DFT results

Ba2Ir3O9 [I23], Fe substitutional on Ir, site fraction 1/6 | DFT-HSE06 (remark: doubtful: the cell isn't fully relaxed) | energy of substitution -2.69 eV
kesterite Cu2ZnGeS4 [I-4], Be substitutional on Zn, site fraction 1/4 | LAK (remark: doubtful: it includes the strain energy of another functional's geometry) | energy of substitution -0.03 eV